Simulation summary

formula & space group & theory & result \\
\hline
BaSiP$_{2}$ & C2/c & r²SCAN+rVV10 & average on-site IFC (Ba) 62 N/m; average on-site IFC (Si) 228 N/m; average on-site IFC (P) 156 N/m \\
Cs$_{3}$ZnCl$_{5}$ & I4/mcm & r²SCAN+rVV10 & average on-site IFC (Cs) 29 N/m; average on-site IFC (Zn) 135 N/m; average on-site IFC (Cl) 54 N/m \\
jimboite (manganese orthoborate) & - & r²SCAN+U & average on-site IFC (Mn) 136 N/m; average on-site IFC (B) 590 N/m; average on-site IFC (O) 298 N/m \\
KO$_{3}$ (potassium ozonide) & I4/mcm & r2SCAN & average on-site IFC (K) 38 N/m; average on-site IFC (O) 260 N/m \\
InGa$_{2}$CrS$_{6}$ & C2/c & r2SCAN & average on-site IFC (In) 125 N/m; average on-site IFC (Ga) 178 N/m; average on-site IFC (Cr) 168 N/m; average on-site IFC (S) 145 N/m \\
HfNb$_{2}$C$_{3}$ & P-3m1 & r2SCAN & average on-site IFC (Hf) 285 N/m; average on-site IFC (Nb) 227 N/m; average on-site IFC (C) 234 N/m \\
Ag$_{2}$HgGeTe$_{3}$S & Cm & r²SCAN+rVV10 & average on-site IFC (Ag) 54 N/m; average on-site IFC (Hg) 59 N/m; average on-site IFC (Ge) 173 N/m; average on-site IFC (Te) 109 N/m; average on-site IFC (S) 122 N/m \\
YAgTe2 & P-421m & r²SCAN+rVV10 & average on-site IFC (Ag) 34 N/m; average on-site IFC (Y) 97 N/m; average on-site IFC (Te) 93 N/m \\
Mn$_{3}$TeO$_{6}$ (manganese orthotellurate) & R-3 & r²SCAN+U & average on-site IFC (Mn) 136 N/m; average on-site IFC (Te) 729 N/m; average on-site IFC (O) 203 N/m \\
Nb2F5 & Im-3m & r2SCAN & average on-site IFC (Nb) 458 N/m; average on-site IFC (F) 137 N/m \\
ThHTeI & R3m & r²SCAN+rVV10 & average on-site IFC (Th) 188 N/m; average on-site IFC (H) 47 N/m; average on-site IFC (Te) 99 N/m; average on-site IFC (I) 67 N/m \\
TlBF4 & Pnma & r2SCAN & average on-site IFC (Tl) 30 N/m; average on-site IFC (B) 581 N/m; average on-site IFC (F) 210 N/m \\
Ga$_{2}$Te$_{2}$Se & Cc & r²SCAN+rVV10 & average on-site IFC (Ga) 133 N/m; average on-site IFC (Te) 111 N/m; average on-site IFC (Se) 118 N/m \\
NaSmCoWO$_{6}$ & P2$_{1}$ & r²SCAN+U & average on-site IFC (Na) 49 N/m; average on-site IFC (Sm) 221 N/m; average on-site IFC (Co) 165 N/m; average on-site IFC (W) 684 N/m; average on-site IFC (O) 215 N/m \\
zircon-type hafnium orthosilicate & - & r2SCAN & average on-site IFC (Hf) 383 N/m; average on-site IFC (Si) 750 N/m; average on-site IFC (O) 326 N/m \\
Tm(SeO$_{3}$)Cl & Pnma & r2SCAN & average on-site IFC (Tm) 226 N/m; average on-site IFC (Se) 549 N/m; average on-site IFC (Cl) 58 N/m; average on-site IFC (O) 246 N/m \\